## amorphous oxide with a metal composition of In:Ga:Zn = 1:4:1, mean spectrum of 8 random O atoms, defect-free quenched configuration #5, spectral broadening 1 eV, measured ZnO peak used as the energy calibration standard
r²SCAN with half a core hole results
remark: not checked against measurements; a learned potential made the glass
O K-edge XANES peak cross-section (only peak): 1.11 Mb

## clean bixbyite Y2O3(111) surface, surface Y atom (bonded to 5 O, and to Cl of the adsorbate; 1.3 Å below the adsorbate-free surface's top heavy atom; one of 2 alike) beside intact adsorbed MoO2Cl2, 0.52 nm⁻² coverage
HSE06 ΔSCF on r²SCAN+rVV10 geometries results
remark: its lab check passed, but had no case like this; partly dissociated, with a bond stretched by over 18%; its calibration, in a metal, may not carry over; at best metastable, as a reacted form is lower; less sure for a transition metal in a compound
binding energy E_b of the yttrium 3d5/2 level with respect to the vacuum level of the surface without adsorbates (calibrated to one measured line): 161.16 eV

## orthorhombic disilicon dinitride oxide [Cmc21], cobalt-for-silicon substitution, net spin moment: 6 μB for charge +1, 5 μB for charge 0
DD-r²SCAN results
charge-state transition level (+1/0) referenced to the VBM: 1.27 eV
charge-state transition level (+1/0) under the CBM: 6.78 eV

## monoclinic HfO2 [P21/c], Ag on Hf's site, charge -2, spin 1/2, about C1 symmetry, nucleus: Hf with 7 O at 1.97 to 2.25 Å, 3.82 Å from the atom with the most spin
HSE06 results
remark: hardly checked against measurements for such a metal; the isotropic part lacks core polarization
¹⁷⁷Hf isotropic hyperfine parameter a_iso: 6.22 MHz
¹⁷⁷Hf anisotropic hyperfine parameter b (A∥ = a + 2b): 0.96 MHz

## a-HfSiO4, reaction Hf-O + CH3OH → Hf-OCH3 + H-O of one molecule with one Hf-O bond, local geometry of one 1.98 Å bond selected for an energetically low transition state: target Hf linked to 6 O, outgoing O to 1 Si and 1 Hf at 142° relative to the reacting bond
r²SCAN+rVV10 results
remark: a learned potential made the glass; other bonds change too
ΔE_ZPE (free gas + empty glass → pre-reactive complex): 0.13 eV

## reaction ScCp3* → ScCp2* + (Cp)* on Al/Sc-terminated Al3Sc(111) precovered with 6.9 H per nm², slab cell with a surface area of 2.03 nm²
optB88-vdW//rev-vdW-DF2 results
remark: the same calculation in rev-vdW-DF2 missed its lab check on clean surfaces' barriers; the surface itself rearranges; the search may have missed a lower arrangement of the layer; only an estimate, as no saddle converged
E_TS − E_IS, with the adsorbed reactant as initial state: 0.19 eV

## BN [F-43m], (100) surface, 18.0 Å slab, relaxed in the 1×1 cell, cut between atomic planes 0.90 Å apart, with B outermost on one side and N on the other, on the side cut with N outermost, for the outermost N atom
r2SCAN results
remark: may depend on the slab's thickness
atomic displacement along the outward surface normal from the bulk-truncated position: -0.11 Å
lateral atomic relaxation from the bulk-truncated position: 0.11 Å
partial charge from Bader analysis: -1.28 e
closest N-B contact: 1.486 Å
atomic moment μ_at: 0.36 μ_B

## near-interface V_N, SiO2 on the polar faces of GaN, 5.9 Å into the GaN from interface 2 (N-face (000-1) GaN against SiO2), site bonded to 4 Ga
TASK results
remark: one site in one model; a metastable level in HSE06; not converged with the cell's size; the same calculation in HSE06 missed its lab check
Fermi level position above the GaN VBM where the stable charge state changes between +3 and +2: 0.11 eV

## amorphous oxide with a metal composition of In:Ga:Zn = 3:1:1, In atom (bonded to 6 O; 3.64 Å from the defect) at an O vacancy holding two H (charge +2; as one H on metal and a hydroxyl; the missing O was bonded to 2 In and 1 Ga; nearest metals Ga at 1.7 Å, In at 2.3 Å, In at 2.9 Å, In at 3.3 Å and Zn at 3.4 Å)
r2SCAN results
remark: not checked against measurements; a learned potential made the glass; includes a lasting rearrangement of the glass; without the cell's charged background, about 0.2 eV higher per unit of positive charge; with the core hole its sign may differ
initial-state In 1s core-level shift (CLS) from the mean In binding energy in the defect-free film: -0.20 eV
defect-induced initial-state shift in the In 1s binding energy of the same atom: 0.13 eV

## freestanding (011)-oriented antipolar Pbca ZrO2 thin film with a thickness of 8 cation layers, hkl in the 10.1 × 5.3 × 5.1 Å cell setting, 6 H2O/74 Å² adsorbed on each face
one-shot HSE06 on r²SCAN+rVV10 orbitals and geometries results
remark: not checked against measurements; some molecules are loosely bound and turn easily; sensitive to the arrangement of H
IE shift vs. bare film (from bulk E_v, avg. of both faces): -0.63 eV

## rutile germanium dioxide, complex of a gallium-for-germanium substitution and a silicon-for-germanium substitution, charge +1, spin 1, about Cs symmetry, nucleus: Ge with 6 O at 1.82 to 1.98 Å, 1.98 Å from the atom with the most spin
HSE06 results
remark: the isotropic part lacks core polarization
germanium-73 hyperfine tensor eigenvalue closest to zero: 3.39 MHz
intermediate-magnitude principal value of the ⁷³Ge hyperfine tensor: 3.59 MHz
largest-magnitude principal value of the ⁷³Ge hyperfine tensor: 3.88 MHz

## cubic copper [Fm-3m], atomic Si adsorbate on the (111)-oriented surface, close-packed B step (triangular riser) of the non-reconstructed (332) vicinal face, 11.7 Å terrace width, Si line density 1 per 7.6 Å of step
RPBE on rescaled PBEsol geometries results
remark: the same calculation in r2SCAN+rVV10 missed its lab check
energetic preference for the best step site over the best terrace site (positive for accumulation at steps): 0.75 eV
change in step formation energy per unit length when Si moves from a terrace site to a step site: -96 meV/Å
log₁₀ of the step/terrace Boltzmann population ratio per site at 25 °C (lowest-energy site of each, dilute limit): 12.6
log₁₀ of the step/terrace Boltzmann population ratio per site at 200 °C (lowest-energy site of each, dilute limit): 8.0
log₁₀ of the step/terrace Boltzmann population ratio per site at 400 °C (lowest-energy site of each, dilute limit): 5.6

## amorphous oxide with a metal composition of In:Ga:Zn = 1:3:2, O atom (bonded to 1 In, 2 Ga and 1 Zn; to 1 In and 2 Ga without the defect; 3.36 Å from the defect) at an O vacancy (charge +2; the missing O was bonded to 3 Ga; nearest metals Ga at 1.9 Å, Ga at 2.1 Å, Ga at 2.4 Å, Ga at 3.3 Å and Ga at 3.3 Å)
r2SCAN results
remark: not checked against measurements; a learned potential made the glass; includes a lasting rearrangement of the glass; without the cell's charged background, about 0.2 eV higher per unit of positive charge; with the core hole its sign may differ
initial-state O 1s core-level shift (CLS) from the mean O binding energy in the defect-free film: 0.92 eV
defect-induced initial-state shift in the O 1s binding energy of the same atom: 0.59 eV

## 2H-aluminum nitride, complex of a calcium-for-aluminum substitution and a magnesium-for-aluminum substitution, charge -1, spin 1/2, about Cs symmetry, nucleus: Ca with 5 N at 2.18 to 2.89 Å, part of the defect, 2.19 Å from the atom with the most spin
PBEsol on HSE06 geometries results
calcium-43 NQCC: -2.69 MHz
Voronoi atomic spin population ρ: 0.046 electrons

## amorphous oxide with a metal composition of In:Ga:Zn = 1:3:6, O atom (bonded to 1 Ga and 3 Zn; 3.96 Å from the defect) at an O vacancy holding one H (charge +1; as H on metal; the missing O was bonded to 1 Ga and 3 Zn; nearest metals Ga at 1.7 Å, Zn at 2.0 Å, Zn at 2.1 Å, Zn at 2.6 Å and Zn at 3.4 Å)
r2SCAN results
remark: such values missed their lab check; a learned potential made the glass; the sign means little, as η is near 1
¹⁷O QCC (C_Q): -2.74 MHz
asymmetry parameter η of the electric field gradient tensor: 0.98

## the reaction Mo((CH3)3CN)2Cl2* → Mo((CH3)3CN)Cl2* + (CH3)3CN* on Mo(110) precovered with 5.7 CH3 per nm², 1.75 nm² cell
harmonic transition-state theory on rev-vdW-DF2 results
remark: this method missed its lab check on clean surfaces' barriers; a ligand has nearly left the adsorbed molecule; the barrier may be too high, as the path starts above the reactants' lowest state; may be too fast, as any rise to the separated fragments isn't counted
log10 of the forward rate constant in s⁻¹ at 200 °C: 2.6
log10 of the forward rate constant in s⁻¹ at 300 °C: 4.2
log10 of the forward rate constant in s⁻¹ at 400 °C: 5.3

## interstitial O near the interface of orthorhombic Hf0.5Zr0.5O2(100) on amorphous SiO2, 5.6 Å into the orthorhombic Hf0.5Zr0.5O2 from interface 2, bonded to 2 Hf + 1 O at charge 0, bonded to 2 Hf + 1 Zr at charge -2
HSE06 results
remark: one site in one model; a metastable level; this method missed its lab check
E(-1/-2) − E_V, with E_V of amorphous SiO2: 2.13 eV
separation between the amorphous SiO2 conduction-band edge and the -1/-2 trap level, E_C − E_t: 5.34 eV

## encounter complex for gas-phase formation of Mo(N(CH3)2)I3 and SiH3I from MoI4 and SiH3N(CH3)2 by ligand exchange, triplet state
ωB97X-D3(BJ) results
S_rel (298 K, 1 bar, separated reactants as zero): -187.6 J/(mol K)
sum of Hirshfeld charges on the atoms of the first reactant: -0.07 e
excess of spin-up over spin-down electrons on the first reactant's atoms: 1.95

## interfacial Mn replacing Al in the CSL-matched Al3Sc/3C-SiC (111)/(111) interface with Si-terminated 3C-SiC, 1 solute per 1.16 nm², 4:13 surface unit cell match, twist angle 13.9°, SiC strain 4.1% and 4.1%
RPBE results
remark: not checked against measurements; an idealized interface, with no sites tried inside the SiC
ΔE_seg for the lowest-energy segregation site, bulk Al3Sc substitutional reference (negative = attractive): -0.22 eV

## gas-phase oxidative addition Mo(EtCp)2 + SiH4 → MoH(EtCp)2(SiH3)
transition-state theory with Eckart tunneling on ωB97M-V//ωB97X-D3(BJ) results
remark: this method missed its lab check on rates; spin-contaminated; needs a change of spin, so may be far slower; another path, which needs no crossing of spins, may set the rate; may be far slower at low pressure
log10(k_∞/cm³ molecule⁻¹ s⁻¹) at 100 °C on the singlet surface: -19.7
log10(k_∞/cm³ molecule⁻¹ s⁻¹) at 200 °C on the singlet surface: -18.4
log10(k_∞/cm³ molecule⁻¹ s⁻¹) at 300 °C on the singlet surface: -17.5
log10(k_∞/cm³ molecule⁻¹ s⁻¹) at 400 °C on the singlet surface: -16.8

## gas-phase reaction SiH2I2 + CH3CH(CH3)OH → SiH2IOCH(CH3)2 + HI
ωB97X-D3(BJ) results
reacting Si-I bond length in reactant 1: 2.41 Å
MBO of the reacting Si–I bond in reactant 1: 1.18
Hirshfeld charge of Si in the first reactant: 0.24 e
length of the hydrogen–oxygen bond that reacts in the second reactant: 0.96 Å
H–O Mayer bond order in the second reactant (reacting bond): 0.98

## amorphous GaZnO_x (Ga/Zn = 1/2), hydroxyl's O at interstitial H (charge +1)
r²SCAN with a full core hole results
remark: such values missed their lab check; a learned potential made the glass; most sites include a lasting rearrangement of the glass
O K-edge XAS centroid (528–548 eV, 1 eV broadening, calibrated to the measured ZnO peak), averaged over the 7 sites bonded to 1 Ga and 1 Zn: 539.48 eV
O K-edge XAS centroid (528–548 eV, 1 eV broadening, calibrated to the measured ZnO peak), averaged over the 6 sites bonded to 1 Ga and 2 Zn: 539.60 eV
centroid of the O K-edge X-ray absorption spectrum between 528 and 548 eV, broadened by 1 eV, aligned to the experimental peak of ZnO and averaged over the 3 sites where O is coordinated by 2 Zn: 539.49 eV
centroid of the O K-edge X-ray absorption spectrum between 528 and 548 eV, broadened by 1 eV, aligned to the experimental peak of ZnO and averaged over the 9 sites where O is coordinated by 3 Zn: 539.34 eV
E_onset(defect) − E_onset(defect-free) for the O K edge of the same atom, averaged over 27 sites: 1.75 eV
displacement of the oxygen K-edge absorption threshold energy from the same atom's defect-free value, minimum over 27 sites: 1.07 eV

## InAl3P4 [P-43m], interstitial Ti, an ordered alloy
r2SCAN results
remark: the spin is unsure; a lower state may be missing
no. of unpaired electrons for defect charge +4: 0.0
no. of unpaired electrons for defect charge +3: 1
no. of unpaired electrons for defect charge +2: 2
no. of unpaired electrons for defect charge +1: 3
local magnetic moment on the Ti atom in charge state +3, within its PAW sphere: 0.64 μ_B
local magnetic moment on the Ti atom in charge state +2, within its PAW sphere: 1.42 μ_B

## inward diffusion of F at the Sc-terminated ScSi(010) surface, axes c < a < b, 1.7 F atoms/nm², from its most stable site up to 2.15 Å deep to that 2.15 to 4.3 Å deep
r²SCAN+rVV10 on rescaled rev-vdW-DF2 geometries results
remark: not checked against measurements; run without spin, though it may be magnetic; metastable, as a structure with a displaced host atom lies lower; not the effective barrier, as the route passes a lower minimum that would trap the atom
E_TS − E_IS without zero-point energy: 0.03 eV